Computed values

Q: What does r2SCAN+SOC give for the (100) surface of PdPtGe [P4/nmm] (3.8 Å film) (remark: doubtful)?
A: The density of states within about 0.2 eV of the Fermi level is 0.369 states/eV per atom.

Task: estimate the r²SCAN result for the point defect Fe_Sn in cubic BaSnO3 (site fraction 1/8).
Answer: net spin moment of the cell 4 μB and largest spin moment on one atom 3.520 μB

Q: What does HSE06 give for a (0001)-oriented surface of hexagonal Sc3Zr intermetallic [#194] (10.1-Å-thick slab)?
A: The density of states within about 0.2 eV of the Fermi level is 1.238 states/eV per atom.

Q: What does HSE06 give for a neutral Al-on-Sr antisite in SrAl [Cmcm] (32-atom cell)?
A: The density of states within about 0.4 eV of the Fermi level is 0.513 states/eV per atom.

Q: What does PBEsol give for the point defect Cr_Co in full-Heusler MnCo2Si (site fraction 1/16) (remark: doubtful)?
A: The substitution energy is 0.39 eV.

Task: estimate the r2SCAN+D3(BJ)-ATM result for an orthorhombic BiPO4(100) slab [#63] (3.5-Å-thick slab).
Answer: ionization energy 7.55 eV

Task: estimate the PBEsol result for the (110) surface of MgScZr2 [P4mm] (11.1 Å film).
Answer: work function 3.62 eV

Q: What does r²SCAN give for the neutral point defect Va_Ge (site 2 of 2) in orthorhombic Si2CGe [#35] (32-atom host supercell)?
A: The mean outward shift of the defect site's first shell of neighbours is -0.489 Å and the largest shift of a host atom is 1.624 Å.

Task: estimate the r²SCAN result for a (100)-oriented surface of monoclinic potassium thallium sulfide (KTlS) [#11] (16.7-Å-thick slab).
Answer: ionization energy 3.47 eV

Task: estimate the evGW0@r2SCAN result for hexagonal Ba7F12Cl2 [#174].
Answer: calculated widest gap near the Fermi level 9.461 eV and calculated gap between filled and empty levels 9.461 eV

Q: What does HSEsol give for rhombohedral ordered Mg0.25Hg0.75Te [#160]?
A: The calculated band gap is 0.29 eV.

Q: What does optB88-vdW give for the neutral point defect Ga_Al (4-fold site) in tetragonal ordered YZn2Ga0.5Al1.5 [#115] (30-atom cell, chemical potentials of the pure elements) (remark: doubtful: it includes the strain energy of another functional's geometry)?
A: The formation energy is 0.09 eV.

Q: What does r²SCAN give for the neutral point defect Va_Br in tetragonal Rb2VCl5Br [#107] (36-atom host supercell) (remark: doubtful: the run may have ended in a false, metastable or unconverged electronic or spin state)?
A: The density of states within about 0.4 eV of the Fermi level is 0.274 states/eV per atom and the largest spin moment on one atom is 1.419 μB.

Task: estimate the PBEsol result for a (11-20)-oriented surface of rhombohedral barium palladium germanide (BaPd2Ge) [#166] (4.4-Å-thick slab).
Answer: density of states within about 0.2 eV of the Fermi level 0.356 states/eV per atom

Task: estimate the LDA result for GaGe2Sb [I-42d].
Answer: density of states within about 0.2 eV of the Fermi level 0.032 states/eV per atom

Task: estimate the HSE06 result for the point defect S_Se in wurtzite MgSe [#186] (x_S = 6.25%).
Answer: calculated widest gap near the Fermi level 3.651 eV and calculated gap between filled and empty levels 3.651 eV
In experiments on undoped MgSe (zinc blende, F-43m), the band gap is 4.05 eV (300 K).

Task: estimate the HSEsol result for the (100) surface of CaCu2Zn2 [I4/mmm] (6.2 Å film).
Answer: calculated band gap 0.00 eV

Q: What does r²SCAN give for a monoclinic Ag2CdSiS3Te(010) slab [#8] (11.8-Å-thick slab)?
A: The calculated band gap is 1.78 eV.

Task: estimate the r²SCAN result for orthorhombic WAu2 intermetallic [#63].
Answer: lattice constant a 8.469 Å, lattice constant b 4.999 Å, lattice constant c 4.746 Å, density 19.10 g/cm³, mean distance to the nearest neighbour 2.756 Å and mean distance from W to its 12 nearest neighbours 2.863 Å

Task: estimate the PBEsol result for the neutral point defect Va_Sr in orthorhombic strontium aluminum sulfide (SrAl2S4) [#66] (28-atom cell, chemical potentials of the pure elements).
Answer: formation energy 7.97 eV

Task: estimate the Hartree-Fock result for Sr2Bi2O5 [P21/c].
Answer: calculated widest gap near the Fermi level 9.218 eV and calculated gap between filled and empty levels 9.218 eV

Task: estimate the PBEsol result for the neutral point defect Mg_Y (12-fold site) in tetragonal MgYSn2 intermetallic [#121] (32-atom host supercell).
Answer: density of states within about 0.4 eV of the Fermi level 0.311 states/eV per atom

Q: What does HSE06 give for orthorhombic Bi2S2Se [#71]?
A: The calculated band gap is 1.22 eV.

Task: estimate the PBEsol result for a (110)-oriented surface of orthorhombic Fe4PtNi intermetallic [#47] (8.3-Å-thick slab).
Answer: mean distance to the nearest neighbour 2.460 Å, distance between the film's outermost nuclei 6.336 Å and shortest distance between two atoms 2.410 Å

Q: What does r2SCAN+SOC give for the (001) surface of CsVS2 [C2/c] (10.3 Å film)?
A: The magnetic moment is 0.38 μB per atom.

Q: What does r²SCAN give for monoclinic Hf2Zr4CO2 [#12]?
A: The density is 8.821 g/cm³, the mean distance to the nearest neighbour is 2.270 Å, the lattice constant a is 5.680 Å, the lattice constant b is 9.752 Å, the lattice constant c is 5.206 Å and the β of the conventional cell is 90.53 °.

Task: estimate the PET-OMAD-S (machine-learned potential) result for a neutral Au-on-Al antisite (5-fold site) in BaAuAl6 [P4/mmm] (32-atom cell, from the pure elements).
Answer: formation energy -1.29 eV

Task: estimate the PBEsol result for trigonal Ge5Si [#157].
Answer: bulk modulus 72 GPa

Task: estimate the LDA result for a (100)-oriented surface of monoclinic NiCu5 intermetallic [#12] (3.8-Å-thick slab).
Answer: density of states within about 0.2 eV of the Fermi level 0.503 states/eV per atom

Task: estimate the r²SCAN result for a (100)-oriented surface of orthorhombic La4RuIr intermetallic [#65] (18.8-Å-thick slab).
Answer: surface energy 0.72 J/m²

Task: estimate the r2SCAN+D3(BJ) result for the point defect Hf_Ta (site 1 of 2) in monoclinic TaTe2 [#12] (site fraction 1/9).
Answer: density of states within about 0.4 eV of the Fermi level 0.394 states/eV per atom

Task: estimate the PBEsol result for the point defect I_Se in a sheet of vanadium selenide (VSe2) (x_I = 12.5%).
Answer: density of states within about 0.4 eV of the Fermi level 0.517 states/eV per atom, spin polarisation near the Fermi level -32.02 %, net spin moment of the cell 2.945 μB and largest spin moment on one atom 0.681 μB